At the GGA-PBE level, Cl3 Cs2 I3 Ir1 (R3m) shows a density of states within about 0.2 eV of the Fermi energy of 0.798 states/eV per atom, a spin polarisation near the Fermi level of -83.02 % and a largest single-site spin moment (m<sub>max</sub>) of 0.498 μB. At the GGA-PBE level, PtNiSi (P3m1) shows a density of states within about 0.2 eV of the Fermi energy of 0.399 states/eV per atom, a directionally averaged bare plasma frequency of 5.162 eV, a ħω_p,ab of 5.284 eV, a c-axis Drude plasma frequency of 4.910 eV, a direction-averaged ρλ of 11.78 10⁻¹⁶ Ω m² and a (ρλ)_ab of 11.92 10⁻¹⁶ Ω m². According to WC, AlBNAs (Pmm2) has a density of states within about 0.2 eV of the Fermi energy of 0.204 states/eV per atom and a ⟨v<sub>F</sub>⟩ of 8.198 10⁵ m/s. At the LAK level, Fe<sub>2</sub>PtNi (Pmmm) (under biaxial strain of +0.8% in the (010) plane) shows a density of states within about 0.2 eV of the Fermi energy of 0.565 states/eV per atom, a ⟨v<sub>F</sub>⟩ of 4.687 10⁵ m/s, a spin polarisation near the Fermi level of -57.86 % and a largest single-site spin moment (m<sub>max</sub>) of 3.124 μB. At the DFT-LDA level, AuNiO<sub>2</sub> (P6<sub>3</sub>/mmc) (+3% axial strain along [1-100] at fixed cross-section) shows a density of states within about 0.2 eV of the Fermi energy of 0.606 states/eV per atom, a spin polarisation near the Fermi level of 40.29 % and a largest single-site spin moment (m<sub>max</sub>) of 0.428 μB. At the GGA-PBEsol level, Li<sub>4</sub>In<sub>2</sub>SbAs (P4/mmm) (remark: doubtful) shows a density of states within about 0.2 eV of the Fermi energy of 0.243 states/eV per atom. According to r²SCAN, Ga<sub>3</sub>NAs<sub>2</sub> (P3m1) (+1% [0001] uniaxial strain) has a density of states within about 0.2 eV of the Fermi energy of 0.094 states/eV per atom. According to SCAN, MnFeSb (P-62m) has a density of states within about 0.2 eV of the Fermi energy of 0.675 states/eV per atom, a spin polarisation near the Fermi level of -17.36 % and a largest single-site spin moment (m<sub>max</sub>) of 3.680 μB. According to SCAN, MoRu<sub>2</sub>Ir<sub>2</sub>Al<sub>4</sub> (P3m1) (-1.5% [0001] uniaxial strain) has a density of states within about 0.2 eV of the Fermi energy of 0.739 states/eV per atom, an E<sub>strain</sub> of 1.336 meV per atom and a tension-positive uniaxial stress of -1.514 GPa. At the GGA-PBEsol level, TiMoSi4 (Amm2) (-0.8% uniaxial strain along [100]) shows a density of states within about 0.2 eV of the Fermi energy of 0.598 states/eV per atom, an E<sub>strain</sub> of 0.382 meV per atom and a tension-positive uniaxial stress of -1.018 GPa. According to GGA-PBE, Zr2MoN3 (P-3m1) has a density of states within about 0.2 eV of the Fermi energy of 0.523 states/eV per atom. At the GGA-PBEsol level, PdNiSi2 (Pmn21) (+1.2% uniaxial strain along [010]) shows a density of states within about 0.2 eV of the Fermi energy of 0.256 states/eV per atom, an E<sub>strain</sub> of 1.118 meV per atom and a tension-positive uniaxial stress of 2.124 GPa. At the r²SCAN level, TiTa<sub>2</sub>Nb<sub>2</sub>Ru<sub>5</sub> (P4/mmm) (at a pressure of 7.5 GPa) shows a density of states within about 0.2 eV of the Fermi energy of 0.820 states/eV per atom. According to GGA-PBEsol, LaNiGa<sub>2</sub> (Cmmm) has a density of states within about 0.2 eV of the Fermi energy of 0.724 states/eV per atom. According to GGA-PBEsol, Ta<sub>3</sub>Nb<sub>2</sub>C<sub>5</sub> (C2/m) has a density of states within about 0.2 eV of the Fermi energy of 0.341 states/eV per atom. At the PBE+SOC level, AgNiAsBr (R3m) shows a density of states within about 0.2 eV of the Fermi energy of 0.667 states/eV per atom and a ⟨v<sub>F</sub>⟩ of 3.223 10⁵ m/s.